AlGaIn2Sb4 (space group I-4) / rev-vdW-DF2 / average volume per atom: 33.2 Å³ per atom
Au2IrMg3 (space group P4/mmm) / DFT (r2SCAN) / average volume per atom: 16.5 Å³ per atom
Ag2In2La (space group Fmmm) / PET-OMAD-S (machine-learned potential) (remark: doubtful: it relaxed to a cell whose proportions differ from the given one's by over 8%) / average volume per atom: 23.8 Å³ per atom
AlSSi (space group R-3m), ε_biax = -0.75% in the (0001) plane / DFT (LDA) / average volume per atom: 20.7 Å³ per atom
S3SeTeZn5 (space group Imm2) / DFT (LDA) / average volume per atom: 20.8 Å³ per atom
Mg4NiRh (space group Cmmm), ε_biax = -3% in the (010) plane / DFT (LDA) / average volume per atom: 15.5 Å³ per atom
RhTi2 (space group I4/mmm) / DFT-PBEsol / average volume per atom: 14.9 Å³ per atom
Sr2LaBiO6 (space group R-3) / DFT-PBEsol / average volume per atom: 16.0 Å³ per atom